Calculated properties

AlB3As4 (R3m), +2% uniaxial strain along [1-100] by r2SCAN meta-GGA => average volume per atom 16.1 Å^3/atom